Computed values

Compound & Space group & Method & Mean atomic volume [Å3/atom] \\
\hline
ZrTiNi$_{2}$Ge$_{2}$ & P-4m2 & HSE06 hybrid DFT & 15.7 \\